{"compound": "WMoS2Se2", "space_group": "P-6m2", "system": "-0.5% uniaxial strain along [1-100]", "method": "GFN1-xTB (tight binding)", "remark": "doubtful: it relaxed to a cell whose proportions differ from the given one's by over 8%", "atomic volume [Å³ per atom]": 18.1}
{"compound": "Co3NiSi4 (cobalt nickel silicide)", "space_group": "No. 146", "system": "at p = 4 GPa", "method": "DFT (PBE)", "atomic volume [Å³ per atom]": 10.8}